Q: What does the RPA on parting layers (on PBEsol's orbitals, with optB86b-vdW's spacing and relaxation) give for beta-indium(II) selenide?
A: The exfoliation energy by the RPA is 14.3 meV/Å².